Calculated properties

Formula & Symmetry & Method & Remark & Magnetic moment per atom [μB/atom] \\
\hline
Li$_4$CrTiO$_6$ & #5 & r2SCAN & - & 0.2 \\
Cd2FeSbO6 & R3 & r²SCAN+U & - & 0.0 \\
CrGaB & #63 & PBE & - & 0.0 \\
N$_2$S$_6$O$_4$ & #1 & PBE+D3 & - & 0.0 \\
Ba$_6$Fe$_3$Ge$_5$Po$_5$ & #166 & r2SCAN & the magnetic order is undecided & 0.4 \\
LaMg$_3$N$_3$ & #176 & r2SCAN & - & 0.0 \\
PbMoSe$_3$ & #28 & r²SCAN+rVV10 & - & 0.0 \\
B6P & R-3m & r²SCAN+rVV10 & - & 0.0 \\
Ca$_2$YNbO$_6$ & #148 & r²SCANh & - & 0.0 \\
K$_2$Cd$_3$Cl$_8$ & #166 & r²SCAN+rVV10 & - & 0.0 \\
Ir$_3$Se$_5$I & #8 & r²SCAN+D4 & - & 0.0 \\
Rb2PdI5 & Cmmm & r²SCAN+rVV10 & - & 0.0 \\